Q: What does DFT (PBEsol) give for rutile TiO2 with 4 Y for Ti and 2 O vacancies in 8 formula units (lowest arrangement found, stress-free, space group P1) (remark: not checked against measurements; the rutile cell is probably only metastable)?
A: The mean Y–X distance (X = bonded atom) is 2.271 Å, the minimum first-shell bond length R_min of Y is 2.194 Å, the effective number of neighbours coordinating yttrium is 6.4, the maximum yttrium offset with respect to its site in the ideal structure is 0.45 Å, the mean Ti–X distance (X = bonded atom) is 1.891 Å and the minimum first-shell bond length R_min of Ti is 1.757 Å.

Task: estimate the r²SCAN+rVV10//rev-vdW-DF2 result for the elementary step CH3C* + * → CH3* + C* on Rh(211) (remark: not checked against measurements; the slab's lower magnetic state isn't used).
Answer: ΔE_r (each adsorbed species calculated separately) -0.13 eV

Task: estimate the HSE06 hybrid DFT result for the gallium vacancy (V_Ga) in beta-Ga2O3 (Ga site type: 4 × O at mean 1.84 Å, spin polarization 1 μB at q = -2 and 0 μB at q = -3, metastable minimum used for q = -3) (remark: one charge is never the lowest (negative U); an unsure charge correction; the host also self-traps holes; such barriers missed their lab check, and real ones can be far lower).
Answer: Marcus barrier for hole capture in charge state -3 0.22 eV

Task: estimate the r²SCAN+rVV10 result for the reaction Hf(MeCp)2Me2 → HfC13H15* + H* + H* + CH3* (in which further bonds part too; Hf(MeCp)2Me2 = dimethylbis(methylcyclopentadienyl)hafnium) on clean tungsten (110) surface (simulation cell cross-section 1.13 nm²) (remark: not checked against measurements; other bonds change too).
Answer: reaction energy before product desorption, relative to the separated reactants, with the surface annealed -5.38 eV

Q: What does BEEF-vdW on rev-vdW-DF2 geometries give for an ordered monolayer of the alcohol C4H10O (R-OH → RO* + H*, R = butyl, H* on a surface anion) on bare (-111) surface of the monoclinic polymorph of HfO2 (grafting density 4.58 molecules/nm², 2 per simulation cell) (remark: not checked against measurements; protons moved, so the layer isn't quite the equation's product)?
A: The reaction energy per molecule relative to the uncoated surface and gas-phase molecules (negative = favorable) is -1.23 eV.

Q: What does r²SCAN-D4//ωB97X-D3(BJ) give for the gas-phase dissociative ionization e⁻ + SnH3(NEt2) → SnH2(NEt2)⁺ + H + 2 e⁻ (remark: not checked against measurements)?
A: The E_th (thermochemical, 0 K) is 9.38 eV.

Task: estimate the r²SCAN-D4/SMD//B3LYP-D4 result for H3PO4-induced Si-Cl cleavage in Si(SiH3)3-Cl (halogen-etched Si cluster model, aqueous) (3 additional explicit water molecules, 1 M etchant, associative mechanism) (remark: this method missed its lab check; the change with temperature is unreliable; rough, as its top isn't a saddle).
Answer: log10 of the Eyring rate constant per bond (s⁻¹) at 80 °C and 1 M etchant 0.8 and log10 of the Eyring rate constant per bond (s⁻¹) at 160 °C and 1 M etchant 1.2

Q: What does r²SCAN+rVV10 give for wurtzite ZnO with Mg on 16.7% of the cation sites ((0001) film at -1% biaxial strain, one quasi-random Zn40Mg8O48 cell, single domain)?
A: The frozen-ion piezoelectric constant e33 is -0.62 C m⁻², the e33 (internal-strain contribution) is 1.85 C m⁻² and the C33 at fixed internal atomic coordinates is 320 GPa.

Task: estimate the rev-vdW-DF2 result for the decomposition of surface-bound C2H4 to surface-bound CH2CH and hydrogen adatom on Ru(10-11) (remark: not checked against measurements).
Answer: ΔE_r (each adsorbed species calculated separately) -0.28 eV

Q: What does r2SCAN meta-GGA give for the silicon vacancy on the Sc/Si-terminated (010) face of ScSi in the CrB structure (without reconstruction, thermodynamically most stable termination) (remark: not checked against measurements; uses lower magnetic states in which it wasn't relaxed)?
A: The effective formation energy for the stoichiometric composition of the bulk at 300 °C, relative to that bulk is 1.83 eV.

Task: estimate the DD-PBE0 on HSE06 geometries result for Al on Si's site next to interstitial H in Si2N2O [Cmc21] (charge +1, spin 1/2, about C1 symmetry, nucleus: H with 1 N at 1.03 Å, part of the defect, 3.11 Å from the atom with the most spin).
Answer: ¹H isotropic hyperfine coupling constant -0.29 MHz, electron–nuclear dipolar coupling A_dip of ¹H (A∥ = A_iso + 2A_dip) 1.91 MHz and atomic spin population (Voronoi partitioning) 0.000 electrons

Q: What does HISS give for interstitial H near the interface of monoclinic HfO2(001) on amorphous SiO2 (4.4 Å into the amorphous SiO2 from interface 2, bonded to 1 O at charge +1, bonded to 1 Si at charge -1) (remark: one site in one model; its depth differs with its charge; the same calculation in HSE06 missed its lab check)?
A: The effective correlation energy U for defect charge q = 0 is -1.91 eV.

Task: estimate the DD-r²SCAN result for interstitial H in zinc-blende CdTe [F-43m] (in its lowest form at each charge) (remark: not checked against measurements).
Answer: E(+/-) - E_VBM 1.37 eV, pressure coefficient of the (+1/-1) charge transition level with respect to the valence band edge -68 meV/GPa and linear pressure coefficient of E_CBM − ε(+1/-1) 151 meV/GPa

Task: estimate the PBE0-D3(BJ) result for gaseous Co(OAc)3.
Answer: d(Co-O), centre to ligand 1.908 Å, IAO partial charge of the central Co atom 1.33 e and net Bader charge on the Co center 1.51 e

Q: What does PBEsol ΔSCF on r²SCAN+rVV10 geometries give for a surface Co atom (bonded to H and 7 Si; 0.5 Å below the adsorbate-free surface's top heavy atom) beside reacted SiH3(NEt2) (split into C4H12NSi (on Co and Si) and H (on Co and Si)) on bare CoSi2(111), ending in a Si-Co-Si trilayer (coverage 0.91 per nm²) (remark: its lab check passed, but had no case like this; its calibration, in a metal, may not carry over; other products may be lower)?
A: The Co 2p3/2 binding energy (referenced to the Fermi level, calibrated to one measured line) is 778.51 eV.

Task: estimate the PBE0-D3(BJ) result for the gas-phase reaction AlH2(acac) → AlH(CH3C(O)CHC(CH2)O) + H2 (acac: acetylacetonate).
Answer: imaginary frequency of the transition state (magnitude) 1003 cm^-1, TS C···H distance (bond cleavage) 1.559 Å, TS Al···H distance (bond cleavage) 1.824 Å and forming H–H bond length in the transition state 0.996 Å

Q: What does r2SCAN meta-GGA give for RuAl [Pm-3m] (in compression along [111], other stresses relaxed) (remark: past the first instability in r2SCAN)?
A: The E_strain at 24% compressive strain is 1862.2 meV atom⁻¹, the E_strain at 26% compressive strain is 2352.7 meV atom⁻¹, the E_strain at 28% compressive strain is 2951.7 meV atom⁻¹ and the E_strain at 30% compressive strain is 3684.7 meV atom⁻¹.

Task: estimate the harmonic transition-state theory on rev-vdW-DF2 result for the reaction Ti(N(CH3)2)2(NH3)Cl2* → Ti(N(CH3)2)2(HCl)(NH2)Cl* on N/Ti-terminated TiN(100) (remark: this method missed its lab check on barriers; probably too high; no saddle, and the path may rise further).
Answer: log10 of the forward rate coefficient in s⁻¹ at 200 °C -16.1, log10 of the forward rate coefficient in s⁻¹ at 300 °C -10.7, log10 of the forward rate coefficient in s⁻¹ at 400 °C -6.9 and log10 of the reverse rate constant in s⁻¹ at 300 °C 0.6

Q: What does r²SCAN+rVV10//rev-vdW-DF2 give for the reaction AlH3(N(CH3)3)* → AlH3* + N(CH3)3* on Mo(110) precovered with 10.7 F per nm² (1.12 nm² cell) (remark: the same calculation in rev-vdW-DF2 missed its lab check on clean surfaces' barriers; the layer has a lower arrangement that the search missed; the barrier may be too high, as the path starts above the reactants' lowest state; the layer rearranges into a higher form than its reference, and a lower one may exist; the clean surface was searched harder than the layer; only an estimate, as no saddle converged)?
A: The TS energy shift, covered minus clean surface, gas-referenced is 0.72 eV.

Q: What does B2GP-PLYP-D3(BJ)//ωB97X-D3(BJ) give for the gas-phase dissociative ionization e⁻ + MePO3H2 → CH3P(O)OH⁺ + OH + 2 e⁻ (parent molecule: methylphosphonic acid) (remark: not checked against measurements)?
A: The E_th (thermochemical, 0 K) is 12.55 eV.

Task: estimate the LAK on r²SCAN geometries result for an O atom (bonded to 2 Ga and 1 Zn; 2.71 Å from the defect) at an O vacancy (charge 0; the missing O was bonded to 3 Ga; nearest metals Ga at 1.6 Å, Ga at 1.6 Å, Ga at 2.4 Å, Ga at 3.2 Å and Zn at 3.4 Å) in non-crystalline In–Ga–Zn oxide with [In]:[Ga]:[Zn] = 1:2:1 (remark: such values missed their lab check; a learned potential made the glass).
Answer: ¹⁷O C_Q 5.12 MHz

Task: estimate the r²SCAN+rVV10 result for the reaction 1/2 Cl2(g) → Cl(surface) on Cl-covered Ge(100) at 4.7 Cl atoms/nm², starting from the clean p(2×2) buckled-dimer surface (1.28 nm^2 surface supercell) (remark: this method missed its lab check on metals).
Answer: mean differential reaction energy over the range from zero to this coverage -2.25 eV and interval-averaged reaction energy (coverage from 3.1/nm² to the current coverage) -2.22 eV

Task: estimate the CCSD(T)//PBE0-D3(BJ) result for the gas-phase reaction SiMe(NH2)3 → SiMe(NH2)2 + NH2 (remark: not checked against measurements).
Answer: bond dissociation enthalpy at 298 K 466.6 kJ/mol

Task: estimate the RPBE result for Si at the coincidence interface of Rh(111) with Ta-terminated WC-type TaN(0001) (one solute atom per 1.00 nm², matched at 16:13 surface cells, rotated by 13.9°, TaN strained by 1.5% and 1.5%) (remark: the same calculation in r2SCAN missed its lab check; an idealized interface, with no sites tried inside the TaN; the conductor would break within itself first).
Answer: change in ideal work of separation per segregant atom, Rice-Wang thermodynamic model, segregant on the Rh fracture surface (negative if embrittling) -0.51 eV